First-principles data

a parallel bilayer of Sb2Te3 in AbCaB AbCaB stacking, sites lettered from the bottom, anions in capitals
functional: HSE06-D3(BJ) on r2SCAN+rVV10 geometries
remark: not checked against measurements; sensitive to the layer spacing, which this method didn't relax
energy relative to AbCaB CaBcA stacking: 69.11 meV per unit cell